gaseous PtH3(MeCp) | ωB97X-D3(BJ) | net dipole moment: 2.40 D
gaseous As(NHMe)3, name: tris(methylamino)arsine | ωB97M-V without VV10//ωB97X-D3(BJ) | net dipole moment: 0.80 D
gaseous Cr(C6H6)(CO)2, name: (benzene)dicarbonylchromium | ωB97M-V without VV10//ωB97X-D3(BJ) (remark: a ground state's spin is unsure) | net dipole moment: 3.11 D
gaseous quartet IrH3F3 | ωB97X-D3(BJ) (remark: a species has a lower, rearranged form; a species is a high-lying quartet, not what would really form) | net dipole moment: 2.81 D